Calculated properties

Formula  Symmetry  Case  Theory  Remark  Result
hexagonal Au1 Ba1 O2  P6_3/mmc  shear strain of +2.25% between the [0001] and [11-20] directions  DFT (LDA)  -  mean density of states in a window of roughly ±0.2 eV centred on E_F 1.508 states/eV per atom
Sn5C2Ge3  Cm  -  DFT-PBEsol  -  mean density of states in a window of roughly ±0.2 eV centred on E_F 0.079 states/eV per atom
orthorhombic C1 Hf2 N2 V2  Imm2  -  BEEF-vdW  -  mean density of states in a window of roughly ±0.2 eV centred on E_F 0.606 states/eV per atom
tetragonal Pd3 Pt2  I4/mmm  biaxially strained by +1% in the (110) plane  r²SCAN-L  -  mean density of states in a window of roughly ±0.2 eV centred on E_F 2.019 states/eV per atom; strain energy per atom 1.304 meV/atom; mean in-plane stress (negative in compression) 1.342 GPa
tetragonal Co2 Hf1 Si2  I4/mmm  biaxially strained by -2% in the (110) plane  DFT-PBEsol  -  mean density of states in a window of roughly ±0.2 eV centred on E_F 0.530 states/eV per atom; strain energy per atom 14.70 meV/atom; mean in-plane stress (negative in compression) -9.199 GPa
trigonal Au2 Mg1 Y1 Zn2  P-3m1  -  DFT (LDA)  -  mean density of states in a window of roughly ±0.2 eV centred on E_F 0.454 states/eV per atom
ScAgPdIn  F-43m  -  DFT-PBEsol  -  mean density of states in a window of roughly ±0.2 eV centred on E_F 0.543 states/eV per atom; average v_F 5.211 10⁵ m/s; Hill-averaged shear modulus G_H 34.76 GPa; Young's modulus (Voigt–Reuss–Hill average) 94.94 GPa; Poisson's ratio ν_H in the Hill approximation 0.366
FeC2N2SeS  Cm  -  optB86b-vdW  not the ground state  mean density of states in a window of roughly ±0.2 eV centred on E_F 0.467 states/eV per atom; spin polarization around the Fermi energy -92.62 %; largest on-site spin moment 3.382 μ_B
cubic Hf3 In1  Pm-3n  keeping the Ta3In lattice  DFT-r2SCAN  -  mean density of states in a window of roughly ±0.2 eV centred on E_F 0.791 states/eV per atom
tetragonal Nb1 Pd1 Rh2  P4/mmm  -  WC  -  mean density of states in a window of roughly ±0.2 eV centred on E_F 0.750 states/eV per atom; average v_F 3.437 10⁵ m/s
tetragonal Si1 Zn4  I-42m  keeping the Au4Si lattice  DFT-HSE06  -  mean density of states in a window of roughly ±0.2 eV centred on E_F 0.333 states/eV per atom
hexagonal Ce1 Ir1  P6_3/mmc  -  DFT-r2SCAN  -  mean density of states in a window of roughly ±0.2 eV centred on E_F 2.187 states/eV per atom; average v_F 1.393 10⁵ m/s